Task: estimate the r2SCAN, with the LDA for the positron result for half-Heusler TmNiSb (vacancy: Ni).
Answer: defect-free positron lifetime τ$_{bulk}$ 174 ps

Task: estimate the r2SCAN, with the LDA for the positron result for Sc8CN3 (R-3m).
Answer: defect-free positron lifetime τ$_{bulk}$ 193 ps

Q: What does r2SCAN, with the LDA for the positron give for B6 Fe5 (Cmmm, #65)?
A: The defect-free positron lifetime τ$_{bulk}$ is 93.7 ps.